Formula & Symmetry & System & Method & Remark & Result \\
\hline
ordered W$_{0.5}$Mo$_{0.5}$S$_{2}$ & - & atomically thin sheet, uniaxially strained in-plane by +0.5%, normal to a shortest lattice vector & GGA-PBE & - & E(ε) − E(0) 0.310 meV per atom; σ$_{2D}$ (uniaxial, tensile positive) 0.657 N/m \\
tungsten disulphide (WS$_{2}$) & - & atomically thin sheet, uniaxial Δa/a$_{0}$ = +1.5%, with a the shortest lattice vector & MACE-MPA-0 (machine-learned potential) & - & E(ε) − E(0) 1.764 meV per atom; σ$_{2D}$ (uniaxial, tensile positive) 1.201 N/m \\
orthorhombic gallium (Ga) & Cmce, orthorhombic & ε$_{biax}$ = +0.5% in the (100) plane & GGA-PBEsol & doubtful: the k-mesh, or the interpolation on it, may be too coarse & E(ε) − E(0) 0.305 meV per atom; average in-plane stress (tensile positive) 0.396 GPa \\
orthorhombic RhCu & Pmma, orthorhombic & uniaxial strain ∥ [010]: +2.4% & MACE-MPA-0 (machine-learned potential) & - & E(ε) − E(0) 3.404 meV per atom; tension-positive uniaxial stress 3.200 GPa \\
tetragonal ordered Cd$_{0.5}$Zn$_{0.5}$O & P$\bar{4}$m2, tetragonal & uniaxial strain ∥ [100]: +0.75% & DFT-LDA & - & E(ε) − E(0) 0.176 meV per atom; tension-positive uniaxial stress 0.592 GPa \\
tetragonal In$_{2}$SbBi & P4mm, tetragonal & ε$_{biax}$ = +1.5% in the (001) plane & PBE+D3(BJ) & - & E(ε) − E(0) 2.594 meV per atom; average in-plane stress (tensile positive) 0.941 GPa \\
tetragonal PbSnSeTe & P4/mmm, tetragonal & ε$_{biax}$ = +3% in the (001) plane & DFT-LDA & - & E(ε) − E(0) 21.75 meV per atom; average in-plane stress (tensile positive) 3.675 GPa \\
Sn3SiO8 & R-3 & -3% biaxial strain in the (10-10) plane & PET-OMat-S (machine-learned potential) & - & E(ε) − E(0) 26.80 meV per atom; average in-plane stress (tensile positive) -14.40 GPa \\
FeSi-type ruthenium monosilicide & P2$_{1}$3, cubic & uniaxial strain ∥ [001]: +0.75% & GGA-PBE & - & E(ε) − E(0) 0.348 meV per atom; tension-positive uniaxial stress 1.265 GPa \\
tetragonal ordered Sc$_{0.6}$In$_{0.4}$N & I4/mmm, tetragonal & ε$_{biax}$ = +1.5% in the (001) plane & RPBE & - & E(ε) − E(0) 4.764 meV per atom; average in-plane stress (tensile positive) 4.095 GPa \\
tetragonal ordered Hf$_{0.25}$Zr$_{0.75}$O$_{2}$ & P$\bar{4}$m2, tetragonal & ε$_{biax}$ = -1.5% in the (001) plane & PET-OMAD-S (machine-learned potential) & - & E(ε) − E(0) 8.706 meV per atom; average in-plane stress (tensile positive) -8.629 GPa \\
rhombohedral Zr$_{6}$CN$_{3}$ & R3, rhombohedral & uniaxial strain ∥ [0001]: +0.75% & PET-OMAD-S (machine-learned potential) & - & E(ε) − E(0) 0.900 meV per atom; tension-positive uniaxial stress 2.564 GPa \\
Ge3Hf3N8 & P-6 & -3% biaxial strain in the (0001) plane, other dimensions held & PET-OMat-S+D3(BJ) (machine-learned potential) & - & E(ε) − E(0) 21.84 meV per atom; average in-plane stress (tensile positive) -7.104 GPa \\
tetragonal Ba$_{2}$SnTiO$_{6}$ & P4/mmm, tetragonal & +1% [100] uniaxial strain, lateral dimensions fixed & rigid-ion Morse (force field) & - & E(ε) − E(0) 0.997 meV per atom; tension-positive uniaxial stress 2.340 GPa \\
Sc3InAl2N6 & P4mm & +0.8% biaxial strain in the (001) plane & PET-MAD-S 1.6 (machine-learned potential) & - & E(ε) − E(0) 1.631 meV per atom; average in-plane stress (tensile positive) 3.010 GPa \\
2H-SnS2 & P-3m1 & -2.4% biaxial strain in the (0001) plane & DFT-LDA & - & E(ε) − E(0) 12.82 meV per atom; average in-plane stress (tensile positive) -4.078 GPa \\